r2SCAN run on La2O5Sr2 [Cmce, No. 64] finished: static permittivity = 30.1
r2SCAN run on MgZn3(CO3)4 [R-3] finished: static permittivity = 8.8
r2SCAN run on Na2Mg(SeO4)2·2H2O [P-1, No. 2] finished: static permittivity = 6.9
r2SCAN run on neodymium dihydroxychloride [P21/m, No. 11] finished: static permittivity = 9.4
r2SCAN run on Sr2C3 [Fdd2] finished: static permittivity = 13.0
r2SCAN and r2SCAN+rVV10 run on Au2BaGeSSe3 [P1, No. 1] finished: static permittivity = 12.7
r2SCAN and PBEsol+U run on Ag2Cu2O3 [I41/amd, No. 141] finished: static permittivity = 10.6
r2SCAN run on AuORb [I4/mmm, No. 139] finished: static permittivity = 6.4
r2SCAN run on Ba2F18Mg7 [P-1, No. 2] finished: static permittivity = 7.5
r2SCAN+U and HSE06 run on CaFe2O(BO3)2 [R32] finished: static permittivity = 6.2
r2SCAN run on Bi2CaO6Pt [R3, No. 146] finished: static permittivity = 52.1
r2SCAN run on Ag2GeSeS2 [Cmc21] finished: static permittivity = 11.0
r2SCAN+rVV10 and PBEsol+U run on Ba2Mn2OSb2 [P63/mmc, No. 194] finished: static permittivity = 16.3
r2SCAN and r2SCAN+rVV10 run on Ag2SiTe3 [Cc, No. 9] finished: static permittivity = 12.8
r2SCAN run on MgO8Zn7 [Cm, No. 8] finished: static permittivity = 8.5
r2SCAN and r2SCAN+rVV10 run on KNdTe4 [P4/nbm, No. 125] finished: static permittivity = 11.9
r2SCAN run on silver(I) metaphosphate [P21/c, No. 14] finished: static permittivity = 9.2
r2SCAN and r2SCAN+rVV10 run on Mg2Ga2S5 [P-3m1] finished: static permittivity = 9.5
r2SCAN run on K2Na3P3O10 [C2/c] finished: static permittivity = 6.2
r2SCAN and r2SCAN+rVV10 run on AgAlCd2Se4 [I-42m, No. 121] finished: static permittivity = 9.3
r2SCAN and r2SCAN+rVV10 run on Cs2P2S6 [Immm, No. 71] finished: static permittivity = 5.3
r2SCAN run on BaNd2O5Pd [P4/mbm, No. 127] finished: static permittivity = 23.7
r2SCAN and r2SCAN+rVV10 run on Bi2SSe2 [Pnma, No. 62] finished: static permittivity = 68.6
r2SCAN run on zincospiroffite (O8Te3Zn2) finished: static permittivity = 17.0; vs observed: static permittivity 16.2 (monoclinic, ceramic, microwave)
r2SCAN run on Ca5(AsO4)3F [P-1] finished: static permittivity = 10.7
r2SCAN+U and HSE06 run on GeLa2NiO6 [P21/c, No. 14] finished: static permittivity = 22.4
r2SCAN run on fergusonite YNbO4 [C2/c] finished: static permittivity = 19.6
r2SCAN run on discandium trisulfide [Fddd, No. 70] finished: static permittivity = 19.6
r2SCAN and r2SCAN+rVV10 run on Ag2Ba3S4 [C2/m, No. 12] finished: static permittivity = 15.0
r2SCAN run on KO2Pr [R-3m, No. 166] finished: static permittivity = 16.4
r2SCAN run on PtScTaO6 [P42nm] finished: static permittivity = 18.7
r2SCAN+U and HSE06 run on garnet-type Fe2Ge3Mn3O12 finished: static permittivity = 19.4